{"formula": "bare C54-TiSi2(001)", "case": "surface Ti atom (bonded to 8 Si, and to Cl of the adsorbate; 0.1 Å above the adsorbate-free surface's top heavy atom; one of 2 alike) beside reacted SiH2Cl2 (split into SiH2 (on Si and Ti) and 2 × Cl (on Ti)), coverage 0.64 per nm²", "xc": "RPBE ΔSCF on r2SCAN+rVV10 geometries", "remark": "its lab check passed, but had no case like this; the thin slab distorts; the surface is metastable, as it has a lower form; its calibration, in a metal, may not carry over; other products may be lower", "EB(Ti 2p3/2) (EF = 0, calibrated to one experimental line) [eV]": 454.21}
{"formula": "TiN(111) slab capped by a complete O plane in place of the next N plane, with one O–H bond per three capping O atoms", "case": "surface Ti atom (bonded to 2 O and 3 N, and to N of the adsorbate; 1.1 Å below the adsorbate-free surface's top heavy atom; one of 2 alike) beside intact adsorbed NO, at a coverage of 1.08/nm²", "xc": "RPBE ΔSCF on r2SCAN+rVV10 geometries", "remark": "its lab check passed, but had no case like this; an idealized termination; its calibration, in a metal, may not carry over; a bond of the surface opens", "EB(Ti 2p3/2) (EF = 0, calibrated to one experimental line) [eV]": 455.06}